DFT results

low-BaSi₂O₅, hydrogen interstitial defect; r2SCAN, against HSE06's band edges; defect donor level below the conduction band edge: 2.22 eV; acceptor charge transition level referenced to the VBM: 4.39 eV; deepest defect energy level (above the VBM or below the CBM, whichever is closer): 2.22 eV; E_f(H_i⁺) at the VBM referenced to H₂(g): -2.24 eV
CdIr₂S₄ in Fd-3m, cubic, hydrogen interstitial defect; r2SCAN, against HSE06's band edges; defect donor level below the conduction band edge: 0.96 eV; acceptor charge transition level referenced to the VBM: 1.31 eV; deepest defect energy level (above the VBM or below the CBM, whichever is closer): 0.96 eV
AgCu₂TaSe₄ in P-42m, tetragonal, hydrogen interstitial defect; r2SCAN, against HSE06's band edges; defect donor level below the conduction band edge: 1.38 eV; acceptor charge transition level referenced to the VBM: 1.22 eV; deepest defect energy level (above the VBM or below the CBM, whichever is closer): 1.14 eV; formation energy of H_i⁺ at the VBM: 1.25 eV
Al₄AsP₃ in P6₃mc, hexagonal, silicon substitutional on phosphorus; r2SCAN, against HSE06's band edges; defect donor level below the conduction band edge: 2.29 eV; acceptor charge transition level referenced to the VBM: 0.67 eV; deepest defect energy level (above the VBM or below the CBM, whichever is closer): 0.67 eV; E_peak of the acceptor emission: 1.58 eV; defect capture barrier Eb (classical): 3.03 eV
Si₄TeBr₆ in I-4, tetragonal, hydrogen interstitial defect; r2SCAN+rVV10, against HSE06's band edges; defect donor level below the conduction band edge: 1.54 eV; acceptor charge transition level referenced to the VBM: 1.31 eV; deepest defect energy level (above the VBM or below the CBM, whichever is closer): 1.31 eV; formation energy of H_i⁺ at the VBM: 0.63 eV
calcite-type GaBO₃, missing oxygen atom; r2SCAN, against HSE06's band edges; defect donor level below the conduction band edge: 2.89 eV; acceptor charge transition level referenced to the VBM: 5.61 eV; deepest defect energy level (above the VBM or below the CBM, whichever is closer): 2.89 eV
Ga₃Si₄S₃ in P-3m1, trigonal, hydrogen interstitial defect; r2SCAN+rVV10, against HSE06's band edges; defect donor level below the conduction band edge: 0.78 eV; acceptor charge transition level referenced to the VBM: 0.45 eV; deepest defect energy level (above the VBM or below the CBM, whichever is closer): 0.45 eV; formation energy of H_i⁺ at the VBM: 1.36 eV
CdI2-type GeI2 in P-3m1, interstitial H; r2SCAN+rVV10, against HSE06's band edges; defect donor level below the conduction band edge: 1.49 eV; acceptor charge transition level referenced to the VBM: 1.09 eV; deepest defect energy level (above the VBM or below the CBM, whichever is closer): 1.09 eV
beta-HfB₂O₅, copper interstitial defect; r2SCAN, against HSE06's band edges; defect donor level below the conduction band edge: 0.03 eV; deepest defect energy level (above the VBM or below the CBM, whichever is closer): 3.01 eV
CaMg₄O₅ in C2/m, monoclinic, copper interstitial defect; r2SCAN, against HSE06's band edges; defect donor level below the conduction band edge: 0.52 eV; acceptor charge transition level referenced to the VBM: 5.72 eV; deepest defect energy level (above the VBM or below the CBM, whichever is closer): 1.13 eV
Li₂Ca₂Sn₂Te₅ in P-3m1, trigonal, hydrogen interstitial defect; r2SCAN, against HSE06's band edges; defect donor level below the conduction band edge: 0.81 eV; acceptor charge transition level referenced to the VBM: 0.40 eV; deepest defect energy level (above the VBM or below the CBM, whichever is closer): 0.40 eV; E_f(H_i⁺) at the VBM referenced to H₂(g): 1.45 eV
BaAu2O4 in I41/a, interstitial H; r2SCAN, against HSE06's band edges; defect donor level below the conduction band edge: 0.89 eV; acceptor charge transition level referenced to the VBM: 2.81 eV; deepest defect energy level (above the VBM or below the CBM, whichever is closer): 0.89 eV; E_f(H_i⁺) at the VBM referenced to H₂(g): -0.85 eV